formula & symmetry & method & result \\
\hline
monoclinic ZrCoZn$_{11}$ intermetallic & C2/m & r²SCAN+SOC & magnetic anisotropy constant 0.12 MJ/m³; magnetic anisotropy energy 0.14 meV per magnetic atom; spin magnetisation 0.08 T \\
monoclinic chromium vanadium oxide CrV$_{3}$O$_{8}$ & Cm & r²SCAN+U & magnetisation 0.43 T \\
NaC3O3 & Fddd & r²SCAN+SOC & valence spin splitting 0.00 meV; valence spin splitting coefficient α 0.00 eV Å; conduction spin splitting 0.00 meV; conduction spin splitting coefficient α 0.00 eV Å \\
tetragonal SrAu$_{2}$ZnGa intermetallic & I-4m2 & DFT-r2SCAN & bulk modulus 74 GPa \\
Cs2BaSn2Se4 & C2/m & r²SCAN+rVV10 & electron mass (along b) 0.16 m_e; electron mass (normal to the ab plane) 0.53 m_e; electron mass (along a) 2.4 m_e \\
RbTlAg2Cl6 & R3 & r²SCAN+rVV10 & mean Bader charge (Rb) 0.87 e; mean Bader charge (Tl) 1.37 e; mean Bader charge (Ag) 0.63 e; mean Bader charge (Cl) -0.58 e \\
TaNi2TeSe & Pnma & r²SCAN+rVV10 & reflectance (450 nm) 43 %; reflectance (550 nm) 45 %; reflectance (633 nm) 50 %; reflectance (650 nm) 50 % \\
monoclinic NbSeCl$_{3}$ & P2/c & r²SCAN+rVV10 & field gradient Vzz (Nb) -13.6 ×10²¹ V/m²; field gradient's asymmetry (Nb) 0.23; quadrupole coupling size (Nb) 105 MHz; highest NQR line (Nb) 17.5 MHz; field gradient Vzz (Se) 39.4 ×10²¹ V/m²; field gradient's asymmetry (Se) 0.24 \\